First-principles data

* amorphous Ga-Zn oxide (Ga:Zn = 1:5), Zn atom (bonded to 3 O; 3.89 Å from the defect) at an O vacancy (charge +2; the missing O was bonded to 4 Zn; nearest metals Zn at 1.9 Å, Zn at 2.4 Å, Zn at 2.7 Å, Zn at 2.8 Å and Ga at 3.1 Å): r²SCAN (remark: such values missed their lab check; a learned potential made the glass; includes a lasting rearrangement of the glass) ⁶⁷Zn NQCC (C_Q) 52.7 MHz, asymmetry parameter η of the electric field gradient tensor 0.45
* amorphous InGaZnO_x (In/Ga/Zn molar ratio 1/1/2), Zn atom (bonded to 4 O at 1.91 to 2.02 Å), undefected host, quenched structure no. 1: r²SCAN (remark: such values missed their lab check; a learned potential made the glass; the sign means little, as η is near 1) ⁶⁷Zn NQCC (C_Q) -22.6 MHz, asymmetry parameter η of the electric field gradient tensor 0.99